Within LDA, simple cubic Bi is found to have a near-Fermi-level density of states (DOS, window half-width ≈ 0.2 eV) of 0.521 states/eV per atom and an avg. Fermi velocity vF of 17.47 10⁵ m/s.